With vdW-DF2, we obtain for Ga substituting for In in Ag5In (P-62m) (1 in 6) (remark: doubtful: it includes the strain energy of another functional's geometry) a substitution energy of 0.13 eV.
With r²SCAN, we obtain for As$_{Sb}$ (site 3 of 3) in La$_2$Ir$_3$AgSb$_4$ (lanthanum iridium silver antimonide) (C222, no. 21) (1 of 12 replaced) a substitution energy of -0.11 eV.
Calculations on P$_{N}$ (site 1 of 2) in Ti$_8$N$_3$O (C2/m, no. 12) (1 of 9 replaced) with r²SCAN yield a substitution energy of 3.07 eV.
With rMS-RPBEl, we obtain for Mg$_{Li}$ in lithium niobite (LiNbO$_2$) (1 of 8 replaced) a substitution energy of 1.71 eV.
Calculations on Mn$_{W}$ in Ba$_2$WO$_5$ (barium tungsten oxide) (Pnma, no. 62) (1 of 4 replaced) with HSE06 (remark: doubtful: it includes the strain energy of another functional's geometry) yield a substitution energy of 7.21 eV.
With r²SCAN, we obtain for Zn$_{Sb}$ in Cs$_3$SbTe$_3$ (R3m, no. 160) (1 of 4 replaced) a substitution energy of 0.54 eV.
With r²SCAN, we obtain for Al$_{Zn}$ in intermetallic Mg$_5$Zn (R32, no. 155) (1 of 8 replaced) a substitution energy of 0.14 eV.
Calculations on W$_{Si}$ (site 4 of 5) in 15R-SiC (R3m, no. 160) (1 of 35 replaced) with HSE06 (remark: doubtful: it includes the strain energy of another functional's geometry) yield a substitution energy of 4.74 eV.
With PBEsol, we obtain for B_Al (site 2 of 4) in monoclinic Al4 As6 Ga1 In1 (Pm, monoclinic) (1/16 substitution) a substitution energy of 1.91 eV.
With SevenNet-l3i5 (machine-learned potential), we obtain for Y substituting for Lu in LaLuO3 (Pnma) (1 in 8) a substitution energy of 0.56 eV.
With PBEsol, we obtain for As$_{O}$ (site 3 of 3) in Sr$_2$SnO$_4$ (strontium tin oxide) (P4$_2$/ncm, no. 138) (1 of 16 replaced) a substitution energy of 6.02 eV.
With MACE-MPA-0 (machine-learned potential), we obtain for Sc$_{Zr}$ in ZrPt$_5$Sb (zirconium platinum antimonide) (P4/mmm, no. 123) (1 of 4 replaced) a substitution energy of -0.34 eV.